Calculations on thermal ALD of MoSi2 on Mo/Si-terminated tetragonal MoSi2(110) from Mo((CH3)3CN)2(N(CH3)2)2, then SiH3N(CH3)2 (doses: 10 Pa for 2 s then 100 Pa for 10 s, with 5 s purges) with a mean-field microkinetic model on rev-vdW-DF2 (worse than guessing on published processes) (remark: this model missed its lab check; growth from the precursor alone may be false; the model has no sink for the precursor's carbon, so any that stays limits growth; saturation is unsure, as dense layers rebuild the surface; no growth of MoSi2, with solid Si3N4 favoured; that may be false, as this functional puts deposition too far uphill) yield a net Mo GPC at 100 °C of 0.00 atoms/nm², a net Si GPC at 100 °C of 0.00 atoms/nm², a net Mo GPC at 200 °C of 0.022 atoms/nm² and a net Si GPC at 200 °C of 0.043 atoms/nm².

With a mean-field microkinetic model on optB88-vdW//rev-vdW-DF2 (worse than guessing on published processes), we obtain for thermal ALD of Mo on Mo(110) from MoCp2Cl2, then O2, then H2 (doses: 10 Pa for 2 s then 100 Pa for 10 s then 100 Pa for 10 s, with 5 s purges) (remark: this model missed its lab check; the precursor already loosens a ligand as it lands; the model has no sink for the precursor's carbon, so any that stays limits growth; saturation is unsure, as dense layers rebuild the surface; no growth of Mo, with solid C favoured; that may be false, as this functional puts deposition too far uphill) a net Mo GPC at 100 °C of 0.00 atoms/nm².

Calculations on thermal ALD of Mo5Si3 on Si-terminated Mo5Si3(110) from MoCl5, then SiCl4, then H2 (doses: 10 Pa for 2 s then 100 Pa for 10 s then 100 Pa for 10 s, with 5 s purges) with a mean-field microkinetic model on r2SCAN+rVV10//rev-vdW-DF2 (worse than guessing on published processes) (remark: this model missed its lab check; saturation is unsure, as dense layers rebuild the surface; no growth of Mo5Si3; that may be false, as this functional puts deposition too far uphill) yield a net Mo GPC at 300 °C of 0.00 atoms/nm², a net Si GPC at 300 °C of -0.013 atoms/nm², a net Mo GPC at 400 °C of 0.00 atoms/nm² and a net Si GPC at 400 °C of 0.00 atoms/nm².